Simulation summary

r²SCAN+U+rVV10 predicts that BiCo2GaO5 (space group P1) has a magnetic moment per atom of 0.08 μ_B/atom.